Formula, Symmetry, Theory, Energy above the hull (EAH) [meV/atom], E_coh per atom [eV per atom], Crystal density [g/cm³], Spin-orbit-corrected formation energy per atom [eV per atom]
Cs2Y2PaSe6, C2/m, r2SCAN+rVV10, 0.0, 4.97, 4.97, -1.943